Simulation summary

interfacial O-vacancy–2H complex at the Al2O3/In0.5Ga0.5As(001) interface with As termination, 1.0 Å into amorphous Al2O3 from interface 1, the upper As-terminated In0.5Ga0.5As(001) face against Al2O3 by TASK (remark: one site in one model; a metastable level in HSE06; includes a wider rearrangement of the stack; the same calculation in HSE06 missed its lab check) → trap energy ET − EV for the -1/-2 transition, with respect to the In0.5Ga0.5As valence band 0.18 eV